Computed values

formula, symmetry, theory, volume [Å³/atom]
RuSF2, P21/c, r2SCAN+rVV10, 14.2